Formula	Symmetry	System	Method	Result
Ti4TaIr3	I4/mmm	-	LAK	density of electronic states g(E) within roughly 0.2 eV on either side of the Fermi level 0.405 states/eV per atom
hcp gallium	-	-	vdW-DF-cx	density of electronic states g(E) within roughly 0.2 eV on either side of the Fermi level 0.382 states/eV per atom; average vF 15.47 10⁵ m/s
NbSi	Cmcm, #63	-	HSE	density of electronic states g(E) within roughly 0.2 eV on either side of the Fermi level 0.409 states/eV per atom; average vF 6.701 10⁵ m/s
Ti2ZnGe	P4/mmm	-	HSEsol	density of electronic states g(E) within roughly 0.2 eV on either side of the Fermi level 0.433 states/eV per atom; average vF 5.641 10⁵ m/s; modulus of rigidity (Hill average) 85.06 GPa; E_VRH 212.6 GPa; C11 220.0 GPa; C12 100.3 GPa
TaVWRu	P4mm, #99	uniaxial [110] strain of -4.5%, laterally clamped	WC	density of electronic states g(E) within roughly 0.2 eV on either side of the Fermi level 0.505 states/eV per atom; average vF 3.580 10⁵ m/s
MoSi2-type Ti2Pd	I4/mmm	+0.75% biaxial strain in the (110) plane	WC	density of electronic states g(E) within roughly 0.2 eV on either side of the Fermi level 0.658 states/eV per atom; average vF 3.973 10⁵ m/s
TaV3CN	Imm2	on the lattice of TaMo3CN	GGA-PBEsol	density of electronic states g(E) within roughly 0.2 eV on either side of the Fermi level 0.964 states/eV per atom; Drude ħω_p (rms average over x, y and z) 2.865 eV; ρ × λ (directional average) 11.88 10⁻¹⁶ Ω m²
ScAu4	I4/m, #87	+2.4% strain applied along the [110] axis	LDA	density of electronic states g(E) within roughly 0.2 eV on either side of the Fermi level 0.287 states/eV per atom
GaGe2Sb	I-42d	at 1.5 GPa	GGA-PBEsol	density of electronic states g(E) within roughly 0.2 eV on either side of the Fermi level 0.032 states/eV per atom
Mo2CSi	P63/mmc, #194	-	LDA (VWN)	density of electronic states g(E) within roughly 0.2 eV on either side of the Fermi level 0.598 states/eV per atom
YAuZn2Ge	I4mm, #107	-	MS2	density of electronic states g(E) within roughly 0.2 eV on either side of the Fermi level 0.291 states/eV per atom
WV2S2Se4	Cm, #8	-	MS0	density of electronic states g(E) within roughly 0.2 eV on either side of the Fermi level 0.204 states/eV per atom; spin polarization near the Fermi level 4.06 %; maximum local spin moment 1.158 μ_B
Ca2ScC3	Immm	on the lattice of Ca2ScO3	rSCAN	density of electronic states g(E) within roughly 0.2 eV on either side of the Fermi level 1.030 states/eV per atom
Ti4InMgC2	P-6m2, #187	-	AM05	density of electronic states g(E) within roughly 0.2 eV on either side of the Fermi level 0.604 states/eV per atom
infinite-layer CaCuO2	-	-0.75% strain applied along the [110] axis	r²SCAN	density of electronic states g(E) within roughly 0.2 eV on either side of the Fermi level 0.171 states/eV per atom; average vF 6.859 10⁵ m/s; E_strain 0.686 meV atom⁻¹; axial stress under uniaxial loading (tensile positive) -2.537 GPa
CaPtAs	P-6m2, #187	-	HSEsol	density of electronic states g(E) within roughly 0.2 eV on either side of the Fermi level 0.359 states/eV per atom
GeP (germanium phosphide)	R3m, #160	cell parameters taken from SiP	LDA	density of electronic states g(E) within roughly 0.2 eV on either side of the Fermi level 0.052 states/eV per atom
Ti2InC	P63/mmc	-0.75% uniaxial strain along [0001]	LDA	density of electronic states g(E) within roughly 0.2 eV on either side of the Fermi level 0.305 states/eV per atom; E_strain 0.707 meV atom⁻¹; axial stress under uniaxial loading (tensile positive) -1.921 GPa
ZrMo2C	Cmmm, #65	-	r2SCAN+SOC	density of electronic states g(E) within roughly 0.2 eV on either side of the Fermi level 0.741 states/eV per atom; average vF 3.337 10⁵ m/s
Cu2Sb	P4/nmm	-	HSE	density of electronic states g(E) within roughly 0.2 eV on either side of the Fermi level 0.249 states/eV per atom
V4WRu	Cmmm	-3% biaxial strain in the (001) plane	r2SCAN+D3(BJ)	density of electronic states g(E) within roughly 0.2 eV on either side of the Fermi level 0.470 states/eV per atom; E_strain 34.29 meV atom⁻¹; mean biaxial stress (tension positive) -14.40 GPa
Sm2SbO2	I4/mmm, #139	-	HSE	density of electronic states g(E) within roughly 0.2 eV on either side of the Fermi level 0.133 states/eV per atom; spin polarization near the Fermi level 7.22 %; maximum local spin moment 4.894 μ_B
Mg2HfIn	P4/mmm, #123	-	LDA	density of electronic states g(E) within roughly 0.2 eV on either side of the Fermi level 0.438 states/eV per atom; average vF 5.020 10⁵ m/s
Ti4WCu3	P4/mmm, #123	-	LDA	density of electronic states g(E) within roughly 0.2 eV on either side of the Fermi level 1.241 states/eV per atom; spin polarization near the Fermi level -0.27 %; maximum local spin moment 0.402 μ_B